Simulation summary

| Formula | Case | Theory | Sphere-integrated magnetic moment on the Si after 4.55 fs [Bohr magnetons] | Sphere-integrated magnetic moment on the Si after 9.68 fs [Bohr magnetons] | Sphere-integrated magnetic moment on the Si after 14.29 fs [Bohr magnetons] | Sphere-integrated magnetic moment on the Si after 20.15 fs [Bohr magnetons] | Sphere-integrated magnetic moment on the Si after 26.53 fs [Bohr magnetons] | Sphere-integrated magnetic moment on the Si after 32.64 fs [Bohr magnetons] |
|---|---|---|---|---|---|---|---|---|
| β-Si<sub>3</sub>N<sub>4</sub> (10-10), starting from the bare surface, with 3 O in place of 2 N at 3.0 per nm² | recoil ejection of Si from the surface, kick along the outward normal to the Si atom, which has 2 Si-N and 2 Si-O bonds to the surface and lies 0.88 Å below the highest atom, 1.32 nm² cell at 0 K, one trajectory after a recoil of 21.42 eV | r2SCAN molecular dynamics | 0.00 | 0.23 | 0.25 | 0.01 | 0.02 | 0.08 |